{"compound": "gas-phase reaction BH2(iBu) → BH + isobutane", "method": "PBE0-D3(BJ)", "size of the imaginary frequency along the reaction coordinate at the transition state [cm⁻¹]": 895, "interatomic distance between boron and hydrogen in the transition state, for the bond that breaks [Å]": 1.283, "interatomic distance between boron and carbon in the transition state, for the bond that breaks [Å]": 2.053, "forming C-H bond length in the transition state [Å]": 1.330}
{"compound": "gas-phase reaction Ru(EtCp)2 + HF → Ru(EtCp)F + EtCpH", "method": "PBE0-D3(BJ)", "size of the imaginary frequency along the reaction coordinate at the transition state [cm⁻¹]": 973, "interatomic distance between fluorine and hydrogen in the transition state, for the bond that breaks [Å]": 1.177, "interatomic distance between ruthenium and carbon in the transition state, for the bond that breaks [Å]": 2.921, "forming C-H bond length in the transition state [Å]": 1.346, "forming Ru-F bond length in the transition state [Å]": 2.148}
{"compound": "gas-phase reaction Ga(iBu)3 → GaH(iBu)2 + Me2C=CH2", "method": "PBE0-D3(BJ)", "size of the imaginary frequency along the reaction coordinate at the transition state [cm⁻¹]": 650, "interatomic distance between carbon and hydrogen in the transition state, for the bond that breaks [Å]": 1.728, "interatomic distance between gallium and carbon in the transition state, for the bond that breaks [Å]": 2.150, "forming Ga-H bond length in the transition state [Å]": 1.669}
{"compound": "gas-phase reaction Sc(Me-amd)3 → Sc(Me-amd)2(CH3) + CH3NCNCH3", "system": "Me-amd: N,N'-dimethylacetamidinate", "method": "PBE0-D3(BJ)", "remark": "a bond opens before this saddle, over an unknown barrier", "imaginary-mode wavenumber at the first-order saddle point, sign dropped [cm⁻¹]": 294, "transition-state C–C bond length for the bond being broken [Å]": 2.362, "Sc-N separation at the saddle point for the dissociating bond [Å]": 2.188, "Sc-C bond length in the transition state (forming bond) [Å]": 2.308}
{"compound": "gas-phase reaction TeH(iPr) → TeH2 + propene", "method": "PBE0-D3(BJ)", "size of the imaginary frequency along the reaction coordinate at the transition state [cm⁻¹]": 155, "interatomic distance between carbon and hydrogen in the transition state, for the bond that breaks [Å]": 1.132, "interatomic distance between tellurium and carbon in the transition state, for the bond that breaks [Å]": 3.647, "forming Te-H bond length in the transition state [Å]": 2.451}
{"compound": "the gas-phase reaction Zr(NEt2)(OMe)3 → ZrH(OMe)3 + EtN=CHMe", "method": "PBE0-D3(BJ)", "size of the imaginary frequency along the reaction coordinate at the transition state [cm⁻¹]": 222, "interatomic distance between carbon and hydrogen in the transition state, for the bond that breaks [Å]": 2.008, "interatomic distance between zirconium and nitrogen in the transition state, for the bond that breaks [Å]": 2.425, "forming Zr-H bond length in the transition state [Å]": 1.949}
{"compound": "the gas-phase reaction Pt(acac)2 → Pt(acac)(CH3) + CH3C(O)CHCO", "system": "acac: acetylacetonate", "method": "PBE0-D3(BJ)", "remark": "a bond opens before this saddle, over an unknown barrier", "imaginary-mode wavenumber at the first-order saddle point, sign dropped [cm⁻¹]": 458, "transition-state C–C bond length for the bond being broken [Å]": 1.743, "Pt-O separation at the saddle point for the dissociating bond [Å]": 1.986, "Pt-C bond length in the transition state (forming bond) [Å]": 2.195}
{"compound": "gas-phase reaction TiCl3(NEtMe) → TiHCl3 + MeN=CHMe", "method": "PBE0-D3(BJ)", "size of the imaginary frequency along the reaction coordinate at the transition state [cm⁻¹]": 302, "interatomic distance between carbon and hydrogen in the transition state, for the bond that breaks [Å]": 2.007, "interatomic distance between titanium and nitrogen in the transition state, for the bond that breaks [Å]": 2.201, "forming Ti-H bond length in the transition state [Å]": 1.699}
{"compound": "gas-phase reaction SiMe3Cl + NH3 → SiMe2Cl(NH2) + CH4", "method": "PBE0-D3(BJ)", "size of the imaginary frequency along the reaction coordinate at the transition state [cm⁻¹]": 1196, "interatomic distance between nitrogen and hydrogen in the transition state, for the bond that breaks [Å]": 1.394, "interatomic distance between silicon and carbon in the transition state, for the bond that breaks [Å]": 2.255, "forming C-H bond length in the transition state [Å]": 1.296, "forming Si-N bond length in the transition state [Å]": 1.911}
{"compound": "the gas-phase reaction Al(EtCp)(CH3)2 → Al(CH3)3 + cyclo[C(CH2)CHCHCHCH]", "method": "PBE0-D3(BJ)", "remark": "a bond opens before this saddle, over an unknown barrier", "imaginary-mode wavenumber at the first-order saddle point, sign dropped [cm⁻¹]": 371, "transition-state C–C bond length for the bond being broken [Å]": 2.177, "Al-C separation at the saddle point for the dissociating bond [Å]": 2.52, "Al-C bond length in the transition state (forming bond) [Å]": 2.14}
{"compound": "the gas-phase reaction Y(vinyl)3 → YH(vinyl)2 + C2H2", "method": "PBE0-D3(BJ)", "size of the imaginary frequency along the reaction coordinate at the transition state [cm⁻¹]": 398, "interatomic distance between carbon and hydrogen in the transition state, for the bond that breaks [Å]": 2.123, "interatomic distance between yttrium and carbon in the transition state, for the bond that breaks [Å]": 2.593, "forming Y-H bond length in the transition state [Å]": 2.011}
{"compound": "gas-phase reaction RuCpEt(CO)2 + NH3 → RuCp(NH2)(CO)2 + C2H6", "method": "PBE0-D3(BJ)", "size of the imaginary frequency along the reaction coordinate at the transition state [cm⁻¹]": 1109, "interatomic distance between nitrogen and hydrogen in the transition state, for the bond that breaks [Å]": 1.441, "interatomic distance between ruthenium and carbon in the transition state, for the bond that breaks [Å]": 2.396, "forming C-H bond length in the transition state [Å]": 1.291, "forming Ru-N bond length in the transition state [Å]": 2.105}
{"compound": "gas-phase reaction Ru(CH2CHCH2)2(cod) → Ru(cod) + CH2CHCH2CH2CHCH2", "system": "cod: 1,5-cyclooctadiene", "method": "PBE0-D3(BJ)", "imaginary-mode wavenumber at the first-order saddle point, sign dropped [cm⁻¹]": 427, "shortest Ru-C distance in the transition state (breaking bond) [Å]": 2.321, "longest Ru-C distance in the transition state (breaking bond) [Å]": 2.412, "r‡(C–C), forming bond [Å]": 2.072}
{"compound": "gas-phase reaction AlCl2(NHiPr) → AlHCl2 + HN=CMe2", "method": "PBE0-D3(BJ)", "size of the imaginary frequency along the reaction coordinate at the transition state [cm⁻¹]": 568, "interatomic distance between carbon and hydrogen in the transition state, for the bond that breaks [Å]": 1.738, "interatomic distance between aluminum and nitrogen in the transition state, for the bond that breaks [Å]": 1.898, "forming Al-H bond length in the transition state [Å]": 1.679}
{"compound": "gas-phase reaction Bi(NEt2)3 → Bi(NHEt)(NEt2)2 + C2H4", "method": "PBE0-D3(BJ)", "size of the imaginary frequency along the reaction coordinate at the transition state [cm⁻¹]": 1111, "interatomic distance between carbon and hydrogen in the transition state, for the bond that breaks [Å]": 1.683, "interatomic distance between nitrogen and carbon in the transition state, for the bond that breaks [Å]": 1.535, "forming N-H bond length in the transition state [Å]": 1.158}
{"compound": "the gas-phase reaction SnMe(NMe2)3 → SnHMe(NMe2)2 + MeN=CH2", "method": "PBE0-D3(BJ)", "size of the imaginary frequency along the reaction coordinate at the transition state [cm⁻¹]": 826, "interatomic distance between carbon and hydrogen in the transition state, for the bond that breaks [Å]": 1.584, "interatomic distance between tin and nitrogen in the transition state, for the bond that breaks [Å]": 2.444, "forming Sn-H bond length in the transition state [Å]": 1.961}